First-principles data

PBEsol on HSE06 geometries predicts that substitutional Li on the Zn site complexed with an interstitial F atom in InGaZnO4 [P2/m, No. 10] (Ga and Zn ordered in rows, charge -1, spin 1/2, about C1 symmetry, nucleus: Li with 1 F at 1.80 Å and 3 O at 1.96 to 2.00 Å, part of the defect, 2.68 Å from the atom with the most spin) has an isotropic HFCC of ⁷Li of -0.65 MHz, a lithium-7 axial hyperfine parameter (A∥ − a_iso)/2 of 0.98 MHz, a ⁷Li quadrupole coupling constant (QCC) of -0.18 MHz and a Voronoi spin population of the atom of -0.001 electrons.
DD-PBE0 on HSE06 geometries predicts that substitutional Li on the Ga site complexed with an interstitial H atom in beta-Ga2O3 (charge 0, spin 1/2, on the Ga site with 4 O at a mean 1.84 Å, about C1 symmetry, nucleus: Li with 4 O at 1.79 to 2.01 Å, part of the defect, 1.9 Å from the atom with the most spin) has an isotropic HFCC of ⁷Li of -3.42 MHz, a lithium-7 axial hyperfine parameter (A∥ − a_iso)/2 of 3.03 MHz and a Voronoi spin population of the atom of -0.003 electrons.